| Compound | Space group | System | Method | Result |
|---|---|---|---|---|
| TaWN₂ | No. 7 | - | r2SCAN+SOC | electronic density of states near the Fermi level (within about 0.4 eV) 0.347 states/eV per atom; WN–TaN mixing energy (I41md endmembers as reference) -6.211 meV per atom |
| TiNiP | Pnma | (001) surface, 3.4 Å film | WC | calculated E_g 0.00 eV |